crystal; case; method; remark; static dielectric constant perpendicular to c at fixed strain; εzz (static, z ∥ c) at constant strain
Y-doped wurtzite Al0.75Sc0.25N with Y on 16.7% of cation sites; film orientation (0001), -2% biaxial strain, Al28Sc12Y8N48 simulation cell, one quasi-random structure; r2SCAN+rVV10; not checked against measurements; 10.18; 13.13
wurtzite ZnO with Sr on 16.7% of the cation sites; stress-free, one quasi-random Zn40Sr8O48 cell; DFT (LDA); not checked against measurements; 9.41; 10.55